DFT results

[AMSET (on HSE06's bands)] HgPbSe₂ (space group P3m1, #156), wavelength: 980, thickness: 1000, diameter: 20, bias: 1, gap: HSE06, bands: hse06: photodiode electron mobility μ_n = 201.3 cm²/Vs, photodiode hole mobility μ_h = 17.0 cm²/Vs
[AMSET without the carriers' screening of phonons (r2SCAN's bands fitted to HSE06's, with spin-orbit coupling)] GaAuCd₂Te₄ (space group I4̄2m, #121), temperature: 600, bands: hse06, carriers: holes, doping: 19: AMSET-calculated hole mobility μ_h at 600 K = 39 cm²/Vs, hole mobility μ_h at 600 K along the second-highest-mobility axis (AMSET) = 36 cm²/Vs, Fröhlich scattering fraction for holes in the impurity-free crystal at 600 K = 93 %, polar optical phonon scattering rate of holes in the pure crystal at 600 K = 83.8 per ps, AMSET carrier mobility at a p-type doping level of 10¹⁹ cm⁻³ and T = 600 K = 33 cm²/Vs, electrical conductivity σ computed with AMSET for 10¹⁹ cm⁻³ hole doping at 600 K = 53 S/cm
[Boltzmann transport at a constant relaxation time (r2SCAN's bands fitted to HSE06's, with spin-orbit coupling)] GaTlTeS (space group Fmmm, #69), temperature: 900, bands: hse06: intrinsic (undoped) thermoelectric power at 900 K = -23 μV/K
[r2SCAN+rVV10] Nb₃KO₈ (space group Cmcm, #63): formation energy from the elements = -2.88 eV per atom